Simulation summary

Compound & Space group & Theory & Energy of mixing from Li2SnF6 and Li2SiF6 in the P321 structure [meV/atom] \\
\hline
Li6Sn2SiF18 & No. 143 & r2SCAN+D3(BJ) & 6.235 \\